Calculated properties

Al5GaN4P2 [#156] (pressure: 4.5 GPa) was studied in r2SCAN, where its change in volume equals -2.882 %.
Within r2SCAN, Al2GaN3 [#129] (pressure: 20 GPa) is found to have a change in volume of -6.354 %.
Within r2SCAN, Al4CN2O [#121] (pressure: 6 GPa) is found to have a change in volume of -2.954 %.
AuIn3As2Te2 [P-4m2] (at 6 GPa) was studied in r2SCAN, where its change in volume equals -8.702 %.
Within r2SCAN, GaAlN2 [R-3m] (at 6 GPa) is found to have a change in volume of -2.180 %.
Within r2SCAN, RbMgSb [P4/nmm] (at 1.5 GPa) is found to have a change in volume of -5.527 %.
Within r2SCAN, AlCd2LiSe4 [#82] (pressure: 2 GPa) is found to have a change in volume of -3.927 %.
ScInGaN3 [P3m1] (at 12 GPa) was studied in r2SCAN, where its change in volume equals -5.009 %.
nitrogen dioxide (NO2) [#204] (pressure: 4 GPa) was studied in HSE06+D3 (remark: doubtful: two programs disagree under rVV10), where its change in volume equals -18.75 %.
Within r2SCAN, FeCu4S4 [I-42m] (at 3 GPa) is found to have a change in volume of -3.189 %.
Within HSE06, BaSbAsO6 [#149] (pressure: 8 GPa) is found to have a change in volume of -6.546 %.
Within r2SCAN+D3(BJ), gamma-indium monoselenide [#160] (pressure: 6 GPa) is found to have a change in volume of -12.95 %.
Ba2BiTaO6 [R-3] (at 10 GPa) was studied in r2SCAN, where its change in volume equals -6.211 %.
Within r2SCAN, ordered Sn0.125Si0.375Ge0.5 [#156] (pressure: 1.5 GPa) is found to have a change in volume of -1.953 %.
Within r2SCAN, AlNaAsH [#186] (pressure: 3 GPa) is found to have a change in volume of -7.006 %.
Within r2SCAN+D3(BJ), TiF [R-3m] (at 3 GPa) is found to have a change in volume of -3.901 %.
TiCoAgCu [P4mm] (at 4 GPa) was studied in r2SCAN, where its change in volume equals -2.582 %.
aluminum monosulfide (AlS) [#194] (pressure: 3 GPa) was studied in HSE06+D3, where its change in volume equals -8.450 %.
γ′-gallium(II) selenide [#166] (pressure: 1 GPa) was studied in HSE06+D3, where its change in volume equals -3.863 %.
Within r2SCAN, CoFe2 [#139] (pressure: 12 GPa) is found to have a change in volume of -5.285 %.
Within r2SCAN, Al4Cu4Mo3V [#107] (pressure: 4 GPa) is found to have a change in volume of -2.299 %.
Within r2SCAN, La3Te2S [#164] (pressure: 2 GPa) is found to have a change in volume of -2.858 %.
Within r2SCAN, Cu3RhHf2 [#99] (pressure: 16 GPa) is found to have a change in volume of -8.019 %.
Ga2ZnMgSr [#119] (pressure: 2 GPa) was studied in r2SCAN, where its change in volume equals -3.571 %.
Within r2SCAN, aluminum monoxycarbide (Al2CO) [#166] (pressure: 3 GPa) is found to have a change in volume of -1.419 %.
Within r2SCAN, wurtzite zinc telluride (pressure: 2 GPa) is found to have a change in volume of -3.648 %.
Within r2SCAN, Sn2AlCuO6 [#146] (pressure: 8 GPa) is found to have a change in volume of -4.049 %.
tantalum monoxide (TaO) [#166] (pressure: 16 GPa) was studied in r2SCAN, where its change in volume equals -5.091 %.
Within r2SCAN, Ti2CoAl3 [R-3m] (at 8 GPa) is found to have a change in volume of -4.919 %.
TiSnS2Se2 [#156] (pressure: 6 GPa) was studied in r2SCAN+rVV10, where its change in volume equals -11.54 %.
MgLa2GeO6 [R-3] (at 15 GPa) was studied in HSE06, where its change in volume equals -7.312 %.
MgCd2S2Te [P3m1] (at 3 GPa) was studied in HSE06, where its change in volume equals -5.270 %.